Calculated properties

non-crystalline silicon oxycarbide containing 9 atom % C but no H (simulation cell Si₄₂C₁₀O₆₄), reaction Si-C + H2S → Si-SH + H-C of one molecule with one Si-C bond, at one 1.94 Å bond picked for a low transition state, with the attacked Si bonded to 3 O and 1 C, and the leaving C to 4 Si at angles of 106°, 110° and 114° to the bond, before the molecule comes / r2SCAN+rVV10 (remark: the glass is a bond-switching model) / Bader charge of the attacked Si: 3.09 e / Bader charge of the leaving C: -2.74 e
the intermediate in the aqueous oxidation of the Si-Ge bond of SiH2(OH)-GeH3 (a cluster model of SiGe) by H2O2 with HCl, 3 further explicit waters, etchant at 1 mol/L, its parts already together, multistep oxidation; at this point: adduct / B3LYP-D4/C-PCM / Si-Ge distance (bond to the leaving group): 2.390 Å
pristine copper (111) substrate, N atom (bonded to 2 C and Sn; one of 2 alike) of intact adsorbed Sn(NMe2)4, coverage 0.67 per nm² / RPBE ΔSCF on r2SCAN+rVV10 geometries (remark: its lab check passed, but had no case like this; partly dissociated, with a bond stretched by over 18%; at best metastable, as a reacted form is lower) / core-level N 1s binding energy (from the Fermi level, calibrated to one measured line): 397.25 eV
HfO2 [Pca21], C on O's site next to C on O's site, charge -1, spin 1/2, on the O site with 4 Hf at a mean 2.18 Å and the O site with 4 Hf at a mean 2.18 Å, about C1 symmetry, nucleus: Hf with 6 O at 2.04 to 2.26 Å and 1 C at 2.45 Å, 3.55 Å from the atom with the most spin, mean of 2 alike / PBEsol on HSE06 geometries (remark: the electron may be partly the host's own) / net spin on the atom (in its Voronoi cell): 0.069 electrons
amorphous indium gallium zinc oxide with an atomic ratio of In:Ga:Zn = 1:1:4, Zn atom (bonded to 3 O and 1 H; to 4 O without the defect; 1.67 Å from the defect) at an O vacancy with one H 3.4 Å away (charge -1; as H on metal; the missing O was bonded to 1 Ga and 2 Zn; the metals nearest to the vacant site are Zn at 1.6 Å, Zn at 1.7 Å, Zn at 2.1 Å, Zn at 2.2 Å and Zn at 3.3 Å) / LAK on r2SCAN geometries (remark: such values missed their lab check; a learned potential made the glass; it may ionize in a larger cell; metals trap two of the electrons, and in HSE06 such forms are almost never as stable as charge +1; includes a lasting rearrangement of the glass) / quadrupole coupling C_Q of ⁶⁷Zn: 42.7 MHz
Si(100)-(2×1), with one H on each dimer atom, O atom (in C5H7CuO2; bonded to C and Cu; one of 2 alike) of the adsorbed product of the step Si-H* + Cu(acac)2 → Si-Cu(acac)* + Hacac, coverage 0.85 per nm² / HSE06 ΔSCF on r2SCAN+rVV10 geometries (remark: its lab check passed, but had no case like this; the product may have lower forms) / core-level O 1s binding energy (from the vacuum level of the adsorbate-free surface, calibrated to one measured line): 535.61 eV
bare (101) surface of anatase TiO₂, Cl atom (bonded to Al) of intact adsorbed AlCl3, coverage 0.86 per nm² / HSE06 ΔSCF on r2SCAN+rVV10 geometries (remark: its lab check passed, but had no case like this) / core-level Cl 2p3/2 binding energy (from the vacuum level of the adsorbate-free surface, calibrated to one measured line): 204.27 eV
H2 adsorbed on Al/Ir-terminated IrAl(110) precovered with 11.7 H per nm², 1.02 nm² cell / RPBE//rev-vdW-DF2 (remark: the same calculation in rev-vdW-DF2 missed its lab check on clean surfaces) / adsorption energy (negative if bound): 0.01 eV